Computed values

compound & space group & case & theory & remark & result \\
\hline
CuAu-type InGaAs2 & - & zirconium-for-gallium substitution, In and Ga in alternate (001) planes (the real alloy is mostly random), charge +1, atom: Ga with 4 As at 2.45 to 2.49 Å, 4.2 Å from the defect & HSE06 ΔSCF on r²SCAN geometries & such values missed their lab check, which had only other elements; one k-point can split like atoms by about 0.3 eV & Ga 2p core-level binding energy shift from the defect-free crystal 0.24 eV \\
elementary step acac* + NH3* -> Hacac* + NH2* on the Mo(111) surface & - & Hacac: acetylacetone (enol), acac: acetylacetonate & r²SCAN+rVV10//rev-vdW-DF2 & not checked against measurements & reaction energy at infinite separation of the adsorbed species 0.37 eV \\
orthorhombic IrSi & Pnma & native silicon interstitial & RPBE + transition-state theory with r²SCAN vibrations & the same calculation in r2SCAN missed its lab check on diffusion in compounds; the perfect crystal would probably distort at 0 K; the crystal distorts easily, so it may depend on the cell & log10(D_defect,b / cm² s⁻¹) at 300 °C -7.3 \\
pair of neutral Mg and Fe atoms in vacuum & - & lowest electronic state found, relative to the separate atoms & scalar-relativistic PBE0 & not checked against measurements & interaction energy ΔE_int at 1.6 Å 5.241 eV; interaction energy ΔE_int at 1.8 Å 2.376 eV; interaction energy ΔE_int at 2 Å 0.895 eV; interaction energy ΔE_int at 2.2 Å 0.187 eV; interaction energy ΔE_int at 2.4 Å -0.084 eV \\
the reaction SiH3* → SiH2* + H* on Si-terminated PtSi(011) (axes b < a < c) & - & - & harmonic transition-state theory on RPBE//rev-vdW-DF2 & the saddle has no imaginary mode on a rigid slab & lg(k_fwd/s⁻¹) at 200 °C 1.8; lg(k_fwd/s⁻¹) at 300 °C 3.5; lg(k_fwd/s⁻¹) at 400 °C 4.7; lg(k_rev/s⁻¹) at 300 °C, site-normalised, unit coverages 3.5 \\
pair of neutral Kr and Hf atoms in vacuum & - & lowest electronic state found, relative to the separate atoms & scalar-relativistic PBE0 & not checked against measurements; lacks spin-orbit coupling, which matters here & interaction energy ΔE_int at 1.8 Å 10.08 eV; interaction energy ΔE_int at 2 Å 4.869 eV; interaction energy ΔE_int at 2.2 Å 2.413 eV; interaction energy ΔE_int at 2.4 Å 1.209 eV; interaction energy ΔE_int at 2.6 Å 0.648 eV; interaction energy ΔE_int at 2.8 Å 0.380 eV \\
single Cu atom adsorbed on a suspended 2H-MoSe2 monolayer & - & - & rev-vdW-DF2 & such values missed their lab check & (0/+) CTL above the VBM 0.76 eV; (0/+) CTL below the CBM 0.74 eV; (+1/0) charge transition level relative to the vacuum level -4.78 eV; (-/0) CTL above the VBM 1.60 eV; (-/0) CTL below the CBM -0.10 eV; (0/-1) charge transition level relative to the vacuum level -3.94 eV \\
HfO2/SiO2 on Si(001) (model 2) & - & O atom (bonded to 3 Hf at 2.05 to 2.26 Å; 4.9 Å into the amorphous HfO2 from the SiO2/HfO2 interface nearest the channel's lower face) in a stack & hybrid DFT (HSE06) & one small model of the interface & ground-state IAO charge of O -0.79 e \\
an isolated pair of neutral Ni and Cd atoms & - & lowest electronic state found, relative to the separate atoms & scalar-relativistic MP2 & not checked against measurements & interaction energy ΔE_int at 0.8 Å 367.8 eV; interaction energy ΔE_int at 0.9 Å 231.6 eV; interaction energy ΔE_int at 1 Å 148.2 eV; interaction energy ΔE_int at 1.1 Å 95.32 eV; interaction energy ΔE_int at 1.2 Å 61.33 eV; interaction energy ΔE_int at 1.3 Å 39.10 eV \\
NH2/NH-terminated amorphous Si3N4 (4.3 NH2/nm², 4.3 NH/nm²) & - & reaction [C4H10N]H* + RuO4 → [C4H10N]ORuO2(OH)* at a full inhibitor layer of butylamine (bound by BuNH2 → C4H11N*; 1.7 per nm²), less one molecule per cell,, 1.16 nm² cell & HSE06-D3(BJ)//r²SCAN+rVV10 & not checked against measurements; a higher saddle may lie on the way; a lower path may exist; an unconfirmed saddle; its edge-sharing tetrahedra may be unusually reactive; one patch of a glass that a learned potential made; the adsorbed precursor is ionized, so this holds only at about one per cell; the slab has a lower form & barrier height measured from the adsorbed state 0.86 eV \\
aqueous H3P2O7⁻ & - & singlet, protonated at phosphoryl O ×3; ligand, in any protonation state: pyrophosphate & ωB97M-V/SMD//B3LYP-D4 with 12 explicit outer waters & a species often fell apart among outer waters & average summed intrinsic atomic orbital charge of the outer-sphere waters -0.02 e \\
CH3O* on Rh(111) & - & 1.01 nm² cell & RPBE//rev-vdW-DF2 & - & E_f/adsorbate (mean) at 1.0 per nm², gas references CH4, H2O and H2 1.68 eV; E_f/adsorbate (mean) at 3.0 per nm², gas references CH4, H2O and H2 1.71 eV; E_f/adsorbate (mean) at 4.0 per nm², gas references CH4, H2O and H2 1.72 eV; E_f/adsorbate (mean) at 5.0 per nm², gas references CH4, H2O and H2 1.83 eV; E_f/adsorbate (mean) at 6.0 per nm², gas references CH4, H2O and H2 1.89 eV; E_f/adsorbate (mean) at 7.0 per nm², gas references CH4, H2O and H2 1.93 eV \\
the reaction CHNH* → CH* + NH* on W(110) & - & - & rev-vdW-DF2 & this method missed its lab check & Ea from the adsorbed reactant 0.51 eV \\
a-Si2N2O with mixed termination (1.7 NH2 + 3.4 OH + 3.4 NH per nm²) & - & reaction N-H* + B2H6 → N-B2H5* + H2, 1.18 nm² cell, gas at 10 Pa & transition-state theory on ωB97M-V//r²SCAN+rVV10 & r2SCAN+rVV10 missed its lab check on sticking probabilities; a lower path may exist; its edge-sharing tetrahedra may be unusually reactive; one patch of a glass that a learned potential made; other bonds change too; the slab has a lower form; with estimated vibrations & log10(k/s⁻¹) from the adsorbed state at 250 °C -1.6 \\
surface dissociation step Al(CH3)Cl* + * → Al(CH3)* + Cl* on Al/Co-terminated CoAl(110) & - & - & RPBE//rev-vdW-DF2 & - & Ea from the adsorbed reactant 0.15 eV \\
SiIN(CH3)2 on Si-terminated HfSi(210) (b < c < a setting) & - & - & rev-vdW-DF2 & some starts fell apart, so it may be short-lived & nearest surface Hf distance from adsorbate N 2.43 Å; nearest surface Hf distance from adsorbate Si 2.55 Å; nearest-neighbor distance from adsorbate Si to surface Si 2.75 Å; nearest surface Hf distance from adsorbate I 3.02 Å; maximum C–N bond distance in the adsorbate 1.49 Å; r(N–Si) within the adsorbate 1.85 Å \\
planar-constrained hexagonal h-AlN with 4.17% of the cations replaced by B & - & clamped to the wurtzite phase's (0001) plane at -3% biaxial strain, one quasi-random Al46B2N48 cell & DFT-PBEsol & not checked against measurements & total energy difference with respect to the wurtzite-phase film 624.4 meV per formula unit \\
single O atom inserted into amorphous Ti37Al27C36 & - & in one cell, at the highest saddle of the easiest endless path, with nearby atoms Al 1.80, Al 1.87, Ti 1.96, Ti 2.46 Å away, without zero-point energy & DFT (r2SCAN) & not checked against measurements; the glass itself settled at a site, which makes this unsure; a site's energy may be too low, if the glass itself settled; a most stable site has a host atom moved to another place, and a lower one may have been missed; for H in metallic glasses such barriers are mostly above the measured ones; a learned potential made the glass & Ea for diffusion 1.37 eV \\
amorphous SiO2 with one OH group to six Si (modelled as Si36O75H6) & - & reaction Si-O + H2O → Si-OH + H-O of one molecule with one Si-O bond, at one 1.61 Å bond picked as typical, with the attacked Si bonded to 4 O, and the leaving O to 2 Si at an angle of 171° to the bond & PBE0-D3(BJ) on r²SCAN+rVV10 geometries & not checked against measurements; the glass is a bond-switching model & relative energy ΔE of the reactant complex (free gas + empty glass = 0) -0.32 eV \\
amorphous Al2O3 with 7.2 OH per nm² & - & reaction C2H5S* + H* → EtSH at a full inhibitor layer of ethanethiol (bound by EtSH + OH* → C2H5S* + H2O; 4.5 per nm²), 1.11 nm² cell & rev-vdW-DF2//r²SCAN+rVV10 & r2SCAN+rVV10 missed its lab check on layers' densities and losses; one patch of a glass that a learned potential made; the slab has a lower form & E_rxn, adsorbed final state 0.82 eV; reaction energy including product desorption 1.89 eV; E_des of the gaseous product 1.08 eV \\
4-layer MoS2 with AbA BcB CaC AcA stacking & - & sites lettered from the bottom, anions in capitals & rev-vdW-DF2 & not checked against measurements & interlayer gap d between layers 1 and 2 from the bottom, measured between facing atomic planes 3.018 Å; interlayer gap d between layers 2 and 3 from the bottom, measured between facing atomic planes 3.016 Å; interlayer gap d between layers 3 and 4 from the bottom, measured between facing atomic planes 3.041 Å \\
amorphous In-Ga oxide (In:Ga = 2:1) & - & In atom (with a share of the trapped electrons; neighbours O at 2.16, 2.16, 2.22 and 2.24 Å; nearest metal Ga at 2.92 Å; 2.13 Å from the defect) at an O vacancy (charge 0; the missing O was bonded to 1 In and 2 Ga; nearest metals Ga at 2.0 Å, In at 2.1 Å, Ga at 2.3 Å, In at 2.4 Å and In at 3.2 Å) & HSE06 on r²SCAN geometries & such values missed their lab check, which had only other elements; a learned potential made the glass & quadrupole coupling constant C_Q of ¹¹⁵In -70 MHz; asymmetry parameter of the nuclear quadrupole interaction 0.80 \\
transition state in the aqueous oxidation of the Ge-Ge bond of GeH2(GeH3)-GeH3 (a cluster model of germanium) by peracetic acid & - & 3 further explicit waters, etchant at 1 mol/L, one-step oxidation; at this point: 2 Ge-O bonds form, Ge-Ge breaks and O-O breaks & B3LYP-D4/C-PCM & - & distance between the central Ge and the leaving Ge 2.578 Å; magnitude of the unstable-mode frequency 540 1/cm; incipient Ge–O bond length 2.653 Å; bond angle between the attacking and departing groups 52 ° \\
Ga2O3 in the amorphous phase & - & O atom (bonded to 3 Ga; 2.48 Å from the defect) at interstitial H (charge -1; as a hydroxyl; nearest metals Ga at 2.4 Å, Ga at 2.4 Å, Ga at 2.8 Å, Ga at 3.0 Å and Ga at 3.3 Å) & LAK on r²SCAN geometries & such values missed their lab check; a learned potential made the glass; metals trap two of the electrons, and in HSE06 such forms are almost never as stable as charge +1; includes a lasting rearrangement of the glass & ¹⁷O quadrupole coupling C_Q (eQV_zz/h) 4.51 MHz \\